formula & case & theory & remark & d_min(Hf–O) [angstrom] & distance from Hf to its farthest bonded O neighbor [angstrom] & d(Hf–F) [angstrom] & Hf–C bond length to the adsorbate [angstrom] \\
\hline
amorphous HfO2 surface with F at an areal density of 6.7 atoms/nm² & surface Hf atom (bonded to 5 O and F, and to C of the adsorbate; 3.3 Å below the adsorbate-free surface's top heavy atom) beside intact adsorbed GaMe3, surface coverage 0.84 nm⁻² & r2SCAN+rVV10 & one small patch, and a learned potential made the glass; the surface is metastable, as it has a lower form & 1.98 & 2.57 & 2.11 & 2.73 \\